substitutional Mn on the Al sublattice at the Σ5 (310)/[001] STGB in θ-CuAl$_2$ (solute swapped for an Al atom 2.2 Å from the plane of the boundary, one per 0.91 nm² of boundary area) was studied in r²SCAN (remark: not checked against measurements), where its segregation energy from a substitutional site in bulk CuAl2 (negative if bound) equals -0.10 eV.